compound & symmetry & case & method & remark & result \\
\hline
MgZn$_3$S$_2$Se$_2$ & C2 & - & r²SCAN & - & mean electronic relative permittivity 5.367; long-wavelength refractive index (mean over directions) 2.317 \\
CsBrF$_2$ & Pnnm & pressurized to 6 GPa & GGA-PBEsol & - & mean electronic relative permittivity 3.021; long-wavelength refractive index (mean over directions) 1.738 \\
Ba4H4At3Cl & I4mm & - & GGA-PBEsol & - & mean electronic relative permittivity 4.848; long-wavelength refractive index (mean over directions) 2.202; birefringence (extraordinary less ordinary index) 0.005 \\
ordered In0.5Al0.5GaSe3 & #8 & - & GGA-PBEsol & doubtful & mean electronic relative permittivity 10.29; long-wavelength refractive index (mean over directions) 3.208 \\
Hf$_5$GeN$_8$ & R$\bar{3}$m & - & GGA-PBEsol & doubtful & mean electronic relative permittivity 9.619; long-wavelength refractive index (mean over directions) 3.101 \\
Li3WO3F3 & R3 & - & AK13 & - & mean electronic relative permittivity 2.589; long-wavelength refractive index (mean over directions) 1.609; birefringence (extraordinary less ordinary index) -0.111 \\
Rb$_2$I$_2$BrCl$_3$ & R3m & - & SG4 & - & mean electronic relative permittivity 3.421; long-wavelength refractive index (mean over directions) 1.849; birefringence (extraordinary less ordinary index) 0.504 \\
francium potassium yttrium iodide Fr$_2$KYI$_6$ & Fm$\bar{3}$m & - & r²SCAN & - & mean electronic relative permittivity 3.120; long-wavelength refractive index (mean over directions) 1.766; birefringence (extraordinary less ordinary index) 0.000 \\
magnesium beryllium sulfide Mg$_3$BeS$_4$ & R$\bar{3}$m & - & DFT-LDA & - & mean electronic relative permittivity 6.185; long-wavelength refractive index (mean over directions) 2.487; birefringence (extraordinary less ordinary index) -0.029 \\
MgTl$_2$SiSe$_4$ & I$\bar{4}$2m & +2% isotropic strain within the (001) plane & GGA-PBEsol & doubtful & mean electronic relative permittivity 8.981; long-wavelength refractive index (mean over directions) 2.997 \\
Mg$_3$ZnSi$_4$O$_{12}$ & C2 & - & r²SCAN & - & mean electronic relative permittivity 2.362; long-wavelength refractive index (mean over directions) 1.537 \\
KRb3Pd2H4 & Amm2 & - & r²SCAN & - & mean electronic relative permittivity 4.624; long-wavelength refractive index (mean over directions) 2.150 \\